Calculated properties

| Crystal | Space group | Case | Theory | Remark | Result |
|---|---|---|---|---|---|
| second transition state in the aqueous cleavage of the Ti-N bond of TiF₃-NH₂ (a cluster model of the oxidised surface of a nitride of Ti) by H₃PO₄ | - | 3 further explicit waters, etchant at 1 mol/L, a path on which the metal first binds the new group; at this point: H transfer | ωB97M-V/SMD//B3LYP-D4 | - | Ti-N Wiberg bond order (bond to the leaving group) 0.39; intrinsic atomic orbital charge on the central Ti 1.59 e; intrinsic atomic orbital charge on the leaving N -0.79 e |
| Ge monolayer on Si(001)-(2×1), bare except at the reaction site | - | reaction SiH2CH3* → SiH(CH3)* + H* (decomposition of an adsorbed fragment; the group's H moves to a surface Ge atom that is three or more bonds from its site, and its Si atom bonds to a surface Ge atom that is two bonds from its site) at the two atoms of one dimer (Ge-SiH2CH3 and Ge-H), 2.36 nm² cell | rev-vdW-DF2//r²SCAN+rVV10 | not checked against measurements; the reference surface relaxed to a lower form | reaction energy (to the product, at the best site found) -0.12 eV |
| zinc-blende InP | F-43m | N on P's site next to a vacancy of In, charge -3, atom: P with 3 In at 2.52 to 2.53 Å, 2.2 Å from the defect | r²SCAN | - | Bader charge of P (ground state) -0.66 e; change in the Bader charge of P (from the perfect crystal) 0.16 e |
| Si dangling bond (backed by three C) with N in place of the Si near the interface of nitrided SiO2 on the polar faces of 4H-SiC | - | 0.7 Å into the 4H-SiC from interface 1, the Si face, (0001), of 4H-SiC against nitrided SiO2 | r²SCAN | one site in one model; not checked against measurements | passivation reaction energy (negative if exothermic) exchanging atoms with N2 molecules and Si (Fermi level at mid-gap of 4H-SiC) 3.25 eV |
| reaction Rh(EtCp)(chd)* + O* → Rh(cyclo[CH2CHCHCHCHCH])(EtCp)* + OH* on Rh(211) precovered with 7.9 O per nm² | - | 1.78 nm² cell, chd: 1,3-cyclohexadiene | harmonic transition-state theory on r²SCAN+rVV10//rev-vdW-DF2 | the same calculation in rev-vdW-DF2 missed its lab check on clean surfaces' barriers; the layer rearranges into a higher form than its reference, and a lower one may exist; an adsorbate's ring lies on the surface, and has nearly left its metal; the surface itself rearranges; the barrier may be too low, as DFT didn't follow the whole path; the slab's lower magnetic state isn't used; may be too fast, as any rise to the separated fragments isn't counted | log10 of the forward rate constant in s⁻¹ (200 °C, per site at unit coverages) 8.1; log10 of the forward rate constant in s⁻¹ (300 °C, per site at unit coverages) 9.0; log10 of the forward rate constant in s⁻¹ (400 °C, per site at unit coverages) 9.7 |
| Hf | P6₃/mmc, hexagonal | C at a vacancy trap site, vacancies in equilibrium, under 1 bar each of CH4 and H2, if no compound forms | r²SCAN+rVV10 on rescaled r²SCAN geometries | not checked against measurements; a site further from the vacancy may bind it more; beyond the dilute limit, so only a formal value | log10 of the solubility in C atoms per host atom (800 °C) -0.3 |
| Al-doped m-Hf₀.₇₅Zr₀.₂₅O₂ (P21/c), 6.25 cat% Al, with 1.56% compensating O vacancies | - | stress-free, one quasi-random Hf23Zr7Al2O63 cell | HSE06 on r²SCAN+rVV10 geometries | not checked against measurements | energy relative to the polar Pca21 phase -65.9 meV per formula unit |
| rutile (TiO₂) | - | rhenium dopant on a titanium site, net spin 0 μB at charge +3 and 1 μB at charge +2 | DD-r²SCAN | depends on the cell's size; such barriers missed their lab check, and real ones can be far lower | Marcus capture barrier (electron capture at charge +3) 0.09 eV |
| bare tetragonal SrTiO3(001), TiO2-ended | - | ordered monolayer of the amine C18H39N (R-NH2 → RNH2*, R = octadecyl), 3.3 molecules per nm², 1 per cell | r²SCAN+rVV10 on rev-vdW-DF2 geometries | not checked against measurements | reaction energy per molecule (from the uncoated surface and the gas, negative if favourable) -2.73 eV |
| hydroxylated wurtzite ZnO(0001), with 5.6 bridging OH per nm² | - | Cl atom (bonded to Zn of the surface) of reacted SiH2Cl2 (split into ClH2Si (on O) and Cl (on Zn)), coverage 0.92 per nm² | PBEsol ΔSCF on r²SCAN+rVV10 geometries | its lab check passed, but had no case like this; the slab has an unscreened polarization field; the slab's own field lowers the top's lines by roughly 0.2 eV against the substrate's; other products may be lower | core-level Cl 2p3/2 binding energy (from the vacuum level of the adsorbate-free surface, calibrated to one measured line) 201.58 eV |
| hydroxylated α-Al2O3(0001), with 15.3 bridging OH per nm² | - | C atom (in a molecule with no bond to the surface; bonded to 3 H and C) of intact adsorbed BuOH, coverage 0.73 per nm² | HSE06 ΔSCF on r²SCAN+rVV10 geometries | - | core-level C 1s binding energy (from the vacuum level of the adsorbate-free surface, calibrated to one measured line) 289.71 eV |
| surface reaction BH₃* + Br* ⟶ BH₂* + HBr* on the W(110) slab | - | - | rev-vdW-DF2 | a lower path, on which other bonds change too, may exist | B-H distance in the transition state (breaking bond) 4.05 Å; H-Br distance in the transition state (forming bond) 1.47 Å; magnitude of the transition state's imaginary frequency (rigid slab) 25 cm-1; net Bader charge on the adsorbate in the transition state -0.69 e; zero-point correction to the forward barrier -0.09 eV |
| reaction CO* → C* + O* on Al/Cu-terminated η2-CuAl(001) (axes b < c < a) | - | - | harmonic transition-state theory on RPBE//rev-vdW-DF2 | the surface itself rearranges | log10 of the forward rate constant in s⁻¹ (200 °C) -2.0; log10 of the forward rate constant in s⁻¹ (300 °C) 0.3; log10 of the forward rate constant in s⁻¹ (400 °C) 1.9; log10 of the backward rate constant in s⁻¹ (300 °C, per site at unit coverages) -3.4; log10 of the reaction probability per collision from the gas (300 °C) -11.4 |
| aqueous cleavage of the Si-N bond of SiF₃-N(SiH₃)₂ (a cluster model of silicon nitride) by H₂O₂ with its O-O bond intact | - | 3 further explicit waters, etchant at 1 mol/L, associative path | r²SCAN-D4/SMD//B3LYP-D4 | this method missed its lab check | Gibbs energy of the third intermediate relative to the separated reactants (adduct, 25 °C) 7.1 kJ/mol; Gibbs energy of the fourth transition state relative to the separated reactants (Si-O forms, 25 °C) 33.1 kJ/mol; Gibbs energy of the fourth intermediate relative to the separated reactants (adduct, 25 °C) 18.8 kJ/mol; Gibbs energy of the fifth transition state relative to the separated reactants (3 H transfers, 25 °C) 17.9 kJ/mol; Gibbs energy of the fifth intermediate relative to the separated reactants (adduct, 25 °C) 5.9 kJ/mol; Gibbs energy of the sixth transition state relative to the separated reactants (Si-N breaks and H transfer, 25 °C) 22.8 kJ/mol |
| clean Ru(0001) | - | band of the skeletal bend at C bonded to Ni, O and Ru (mixed with the skeletal bend at Ni bonded to three C and three Ru; skeletal bend at Ru bonded to C, Ni and 9 Ru; the higher in wavenumber of 2 such; 2 modes per cell) at the reacting site after the step Ni(CO)4 → Ni(CO)3* + CO*, 1.0 nm² cell | rev-vdW-DF2 | such values missed their lab check in r2SCAN+rVV10; the product may have lower forms | harmonic wavenumber (intensity-weighted mean) 403 cm-1 |
| ordered Hf₀.₅Zr₀.₅O₂ | Pc, monoclinic | oxygen–zirconium divacancy, on the O site with 2 Hf + 2 Zr neighbours at a mean 2.19 Å, net spin 0 μB at charge +2 and 1 μB at charge +1, in a metastable form at charge +1 | r²SCAN | this method missed its lab check | transition level above valence band (+2/+1) 0.54 eV; transition level below conduction band (+2/+1) 3.93 eV |
| amorphous In-Ga-Zn oxide (In:Ga:Zn = 1:2:1) | - | O atom (bonded to 2 In and 2 Ga at 1.94 to 2.44 Å), defect-free, quenched sample 8 | r²SCAN | such values missed their lab check; a learned potential made the glass | quadrupole coupling C_Q of ¹⁷O 5.17 MHz; field-gradient asymmetry η 0.56 |
| H transfer to the surface, Mo((CH₃)₃CN)2(N(CH₃)₂)2* → Mo((CH₃)₃CN)2(CH₃NCH₂)(N(CH₃)₂)* + H*, on the (321) surface of molybdenum carrying 9.0 preadsorbed NH per nm² | - | 1.67 nm² cell | RPBE//rev-vdW-DF2 | the layer rearranges into a higher form than its reference, and a lower one may exist; it may split as it lands; the search may have missed a lower arrangement of the layer; the reactant is unbound in this method, so this means little | activation barrier from the adsorbed reactant 0.54 eV |
| zircon-type ZrSiO₄ | - | nitrogen dopant on an oxygen site next to an oxygen vacancy defect, charge 0, spin 1/2, about Cs symmetry, nucleus: N with 1 Si at 1.64 Å and 2 Zr at 2.11 to 2.12 Å, part of the defect, 1.64 Å from the atom with the most spin | r²SCAN on HSE06 geometries | this charge is never the stable one; in a test radical the isotropic part was over 25% off the all-electron value | isotropic ¹⁴N hyperfine coupling a 17.5 MHz; axial ¹⁴N hyperfine coupling b (A∥ = a + 2b) 6.47 MHz |
| α-cristobalite SiO₂(101) surface with 4.9 Si-CH₃ groups per nm² | - | O atom (in O4Ru; bonded to Ru, and to C of the surface) of reacted RuO4 (turned into CH3O4Ru (with CH3 from the slab, on Si)), coverage 0.61 per nm² | r²SCAN on r²SCAN+rVV10 geometries | other products may be lower | Bader charge of O (ground state) -0.87 e |
| MoSi₂ | I4/mmm, tetragonal | solute Co atoms, rich limits set by the pure elements or spontaneous vacancies, ignoring other compounds | r²SCAN | this method missed its lab check; may not be converged with the cell's size; this route is in doubt | equilibrium activation energy of diffusion by Mo vacancies, from its most stable site (Mo-rich) 10.99 eV; equilibrium activation energy of diffusion by Si vacancies, from its most stable site (Mo-rich) 2.43 eV; equilibrium activation energy of diffusion by Mo vacancies, from its most stable site (Si-rich) 8.79 eV; equilibrium activation energy of diffusion by Si vacancies, from its most stable site (Si-rich) 4.46 eV |
| sp²-bonded a-BN with one extra Ni atom | - | mean over cells' lowest sites | r²SCAN | not checked against measurements; the glass is a bond-switching model; inside a band | transition level above valence band (+2/+1) -0.02 eV |
| polar orthorhombic HfO₂ | Pca2₁, orthorhombic | nitrogen dopant on an oxygen site next to a nitrogen dopant on an oxygen site, charge +1, spin 1/2, on the O site with 3 Hf at a mean 2.10 Å and the O site with 3 Hf at a mean 2.10 Å, about C1 symmetry, nucleus: N with 1 N at 1.37 Å and 4 Hf at 2.17 to 2.90 Å, part of the defect, 1.37 Å from the atom with the most spin | HSE | the electron may be partly the host's own | principal ¹⁴N hyperfine value (smallest in size) -9.32 MHz; principal ¹⁴N hyperfine value (middle in size) -10.2 MHz; principal ¹⁴N hyperfine value (largest in size) 33.5 MHz; core-polarization part of the isotropic ¹⁴N hyperfine coupling -14.0 MHz |
| O₂ as a molecular interstitial in an amorphous InGaZnO₄ model obtained by cooling at 3 K ps⁻¹ | - | - | HISS | a learned potential made the glass; not checked against measurements; it may sooner change its charge at most sites; a lower hop is often missed; one hop doesn't show how mobile it is; the sites that gave a value needn't be typical | standard deviation over sites beside voids of the lowest single-hop barrier (charge 0, O2 moves to another place) 0.87 eV |
| 4H-SiC | - | chlorine dopant on a carbon site next to a gallium dopant on a silicon site, 4H polytype, charge +1, spin 1/2, on the hexagonal site of C and the hexagonal site of Si, about Cs symmetry, nucleus: C with 4 Si at 1.83 to 1.91 Å, 1.83 Å from the atom with the most spin | HSE | - | principal ¹³C hyperfine value (smallest in size) 25.7 MHz; principal ¹³C hyperfine value (middle in size) 25.9 MHz; principal ¹³C hyperfine value (largest in size) 30.7 MHz; core-polarization part of the isotropic ¹³C hyperfine coupling 0.18 MHz |
| ferroelectric LiTaO3 | R3c | Re on Ta's site | HSE | a charge may not be stable | lowest stable charge -2 e |
| oxygen vacancy with 2 incorporated hydrogen atoms near the interface of amorphous HfO₂ on amorphous Al₂O₃ | - | 0.1 Å into the amorphous Al2O3 from interface 1 | HSE | one site in one model; a metastable level; includes a wider rearrangement of the stack; this method missed its lab check | transition level above valence band of amorphous HfO2 (+2/+1) 5.24 eV; transition level above valence band of amorphous HfO2 (+1/0) 2.25 eV |
| alpha-SnO | P4/nmm, tetragonal | yttrium dopant on a tin site next to an yttrium dopant on a tin site, charge 0, atom: O with 2 Y at 2.10 to 2.17 Å, 1 Sn at 2.31 Å and 1 O at 2.70 Å, part of the defect | r²SCAN ΔSCF | such values missed their lab check | core-level O 1s binding-energy shift (relative to the perfect crystal) -0.73 eV; initial-state part of the O 1s shift (relative to the perfect crystal) -0.99 eV; final-state (screening) part of the O 1s shift (relative to the perfect crystal) 0.26 eV |
| hafnon (HfSiO₄) | - | lanthanum dopant on a hafnium site next to a lanthanum dopant on a hafnium site, charge 0, spin 1, about C1 symmetry, nucleus: La with 8 O at 2.26 to 2.48 Å, part of the defect, 4.83 Å from the atom with the most spin | PBEsol on HSE06 geometries | the defect's images may have set the spin's place | net spin on the atom (in its Voronoi cell) 0.021 electrons |
| (Al, Mo):HfO₂, antipolar orthorhombic Pbca, Al/(all cations) = 6.25%, Mo/(all cations) = 3.12% | - | stress-free, one quasi-random Hf29Al2MoO64 cell | DFT-LDA | not checked against measurements | energy relative to the polar Pca21 phase -6.0 meV per formula unit |
| bare θ-TaN(0001), ending in Ta | - | O atom (in C2H3O; bonded to C, and to 3 Ta of the surface) of reacted acetic acid (split into C2H3O (on Ta), O (on Ta) and H (on Ta)), coverage 1.12 per nm² | r²SCAN ΔSCF on r²SCAN+rVV10 geometries | its lab check passed, but had no case like this; the surface is metastable, as it has a lower form; other products may be lower | core-level O 1s binding energy (from the Fermi level, calibrated to one measured line) 532.27 eV |
| gas-phase silylation NiCp(NO) + SiH4 → Ni(SiH3)(NO) + CpH | - | - | ωB97X-D3(BJ) | - | H-C distance (new bond in the second product) 1.11 Å; H-C Mayer bond order (new bond in the second product) 0.92 |